Computed values

Mo self-diffusion along the Σ19 (116)[1-10] symmetric tilt grain boundary in bcc Mo by DFT (PBEsol) (remark: the same calculation in r2SCAN missed its lab check; may depend on the cell's width) -> activation energy including any defect formation (along [33-1]) 3.04 eV, activation energy in the easiest direction minus the bulk's -3.14 eV
TaF3(a) → TaF2(a) + F(a) on the Al-terminated (110) face of Al3Ta by RPBE//rev-vdW-DF2 (remark: this method puts whole depositions too far uphill) -> reaction energy (each species adsorbed separately) -0.01 eV
solid W(C4H6F3O)4O (C4H6F3O has SMILES CC(C)([O-])C(F)(F)F), molecular crystal, space group C2/c, 2 formula units per primitive cell by rev-vdW-DF2 (remark: this method missed its lab check on differences between like compounds; probably too high, as the crystal has no thermal expansion or disorder; a very soft mode may overstate the entropy and pressure) -> sublimation entropy at 298 K and 1 bar 237 J/(mol K)
short-circuited Ir/BaTiO3/Ir heterostructure (tetragonal P4mm film, all layers (001)-oriented), 16 cation planes thick, ending in TiO2 below and BaO above, fcc Ir strained to fit the film, abrupt single-domain model, polarized toward the top interface by RPBE on r2SCAN+rVV10 geometries (remark: the same calculation in HSE06 missed its lab check) -> electron barrier (interface that the polarization points away from) 0.34 eV, electron barrier (interface that the polarization points toward) 0.81 eV, hole barrier (interface that the polarization points away from) 1.57 eV, hole barrier (interface that the polarization points toward) 1.10 eV
single gas-phase pair of neutral Y and Bi atoms, lowest electronic state found, relative to the separate atoms by scalar-relativistic Hartree-Fock (remark: not checked against measurements; lacks spin-orbit coupling, which matters here) -> interaction energy (1.1 Å apart) 202.7 eV, interaction energy (1.2 Å apart) 138.7 eV, interaction energy (1.3 Å apart) 96.48 eV, interaction energy (1.4 Å apart) 67.50 eV, interaction energy (1.5 Å apart) 47.50 eV, interaction energy (1.6 Å apart) 33.62 eV
gas-phase Br-loss channel [CrBr4]⁺ → [CrBr3]⁺ + Br by ωB97M-V//ωB97X-D3(BJ) (remark: not checked against measurements; the double hybrid and the other functionals disagree; unsure, as CCSD(T) disagrees; a ground state's spin is unsure; spin-contaminated) -> dissociation energy at 0 K 1.54 eV
single Ca atom on freestanding pristine graphene, where it lands by r2SCAN+rVV10 (remark: this method missed its lab check) -> distance from the sheet's mid-plane 2.29 Å
Hf(NEtMe)4 adsorbed on bare Cu2O(111), coverage 0.81 per nm², intact by r2SCAN+rVV10 -> shortest bond from adsorbate Hf to surface O 2.13 Å, shortest bond from adsorbate N to surface Cu 1.94 Å, largest change in Hf-N bond length on adsorption 0.275 Å, largest change in C-N bond length on adsorption 0.039 Å, largest change in C-H bond length on adsorption 0.026 Å
wurtzite AlN co-doped with Mg (4.17% of cation sites) and Hf (4.17% of cation sites), stress-free, one quasi-random Al44Mg2Hf2N48 cell, uniform polarization reversal through the layered hexagonal structure by HSE06 on r2SCAN+rVV10 geometries -> calculated band gap (at the transition state) 4.28 eV
tetragonal ZrTiAs (space group No. 139), r2SCAN structure by LAK + Boltzmann transport with a constant mean free path (remark: the same calculation in r2SCAN missed its lab check; so anisotropic that a polycrystal's value can lie far from the mean) -> apparent carrier density from the size of the mean Hall coefficient at 295 K 0.709 ×10²² cm⁻³, Hall mobility at 295 K per nm of mean free path 4.95 cm²/(V s)
dissociation of Al(N(CH3)2)3F* into Al(N(CH3)2)3* and F* on Al/Rh-terminated RhAl(110) by r2SCAN+rVV10//rev-vdW-DF2 (remark: the same calculation in rev-vdW-DF2 missed its lab check) -> activation barrier from the adsorbed reactant 1.08 eV
pristine NiAl(110), O atom (bonded to Mo, and to Al of the surface) of intact adsorbed MoOCl4, coverage 1.08 per nm² by RPBE ΔSCF on r2SCAN+rVV10 geometries (remark: its lab check passed, but had no case like this; may be in another magnetic state; at best metastable, as a reacted form is lower) -> core-level O 1s binding energy (from the Fermi level, calibrated to one measured line) 529.78 eV